BiSbSe3 (space group Cc) was studied in MACE-MPA-0 (machine-learned potential) (remark: doubtful: it relaxed to a cell whose proportions differ from the given one's by over 8%; without LO-TO splitting), where its highest-frequency Γ mode without LO–TO splitting equals 188 cm^-1.

Within SevenNet-l3i5 (machine-learned potential), Fe6GaSi (space group P-6m2) (remark: without LO-TO splitting) is found to have a highest-frequency Γ mode without LO–TO splitting of 308 cm^-1.

Within SevenNet-l3i5 (machine-learned potential), Hf5C4O (space group R-3m) (remark: without LO-TO splitting) is found to have a highest-frequency Γ mode without LO–TO splitting of 696 cm^-1.

Within PET-OMat-S (machine-learned potential), Ti3Fe2Ag (space group P4/mmm) (remark: without LO-TO splitting) is found to have a highest-frequency Γ mode without LO–TO splitting of 313 cm^-1.